Computed values

MS1 run on ZrNb5C4 in P3m1 finished: density of states within about 0.2 eV of the Fermi level = 0.573 states/eV per atom
WC run on Ca1 H1 Ni1 P1 in P63mc finished: density of states within about 0.2 eV of the Fermi level = 0.816 states/eV per atom
r²SCAN run on Pd2C in I4/mcm (remark: doubtful) finished: density of states within about 0.2 eV of the Fermi level = 0.466 states/eV per atom
LDA run on CuIn5 in P4/mmm, -3% biaxial strain in the (100) plane finished: density of states within about 0.2 eV of the Fermi level = 0.414 states/eV per atom, energy relative to the unstrained cell = 6.823 meV/atom, mean in-plane stress, positive in tension = -1.849 GPa
MS1 run on Au1 Cu1 Sn1 in I4/mmm finished: density of states within about 0.2 eV of the Fermi level = 0.287 states/eV per atom
r²SCAN run on Au1 Bi1 Sr1 in P-6m2 finished: density of states within about 0.2 eV of the Fermi level = 0.223 states/eV per atom, mean Fermi velocity = 3.919 10⁵ m/s
PBEsol run on C1 Co1 Pd1 Y2 in P4/mmm, (001)-plane biaxial strain: +1% finished: density of states within about 0.2 eV of the Fermi level = 0.476 states/eV per atom, energy relative to the unstrained cell = 2.804 meV/atom, mean in-plane stress, positive in tension = 2.667 GPa
SCAN run on Ge1 Ir3 Si1 Ti1 in P-6m2, constrained to the TiNi3SiGe lattice finished: density of states within about 0.2 eV of the Fermi level = 0.761 states/eV per atom
PBEsol+SOC run on LaSnO in P4/nmm finished: density of states within about 0.2 eV of the Fermi level = 0.236 states/eV per atom
HSE06 run on Pt7Cu in Fm-3m, -2% uniaxial strain along [111] finished: density of states within about 0.2 eV of the Fermi level = 0.682 states/eV per atom
PBEsol run on Al1 Pb1 Zn1 Zr1 in Pmmm, (001)-plane biaxial strain: -0.8% finished: density of states within about 0.2 eV of the Fermi level = 0.437 states/eV per atom, energy relative to the unstrained cell = 0.974 meV/atom, mean in-plane stress, positive in tension = -0.902 GPa
LDA run on Zr3Ru2Pt in P4/mmm, +3% biaxial strain in the (001) plane finished: density of states within about 0.2 eV of the Fermi level = 0.926 states/eV per atom
MS-PBEl run on TiCo2IrSi5 in P3m1, +1% biaxial strain in the (0001) plane, other dimensions held finished: density of states within about 0.2 eV of the Fermi level = 0.498 states/eV per atom, energy relative to the unstrained cell = 3.267 meV/atom, mean in-plane stress, positive in tension = 3.830 GPa
PBEsol run on Cu4 Hf1 Zn1 in F-43m finished: density of states within about 0.2 eV of the Fermi level = 0.194 states/eV per atom, shear modulus (Hill average) = 71.94 GPa, Young's modulus (Hill average) = 186.9 GPa, elastic constant C11 = 227.6 GPa, elastic constant C12 = 118.7 GPa, elastic constant C44 = 86.70 GPa
r2SCAN+D3(BJ)-ATM run on A15 Ti3Ir finished: density of states within about 0.2 eV of the Fermi level = 1.238 states/eV per atom
WC run on Cd1 Pd3 in Pm-3m, constrained to the Pd3In lattice finished: density of states within about 0.2 eV of the Fermi level = 0.963 states/eV per atom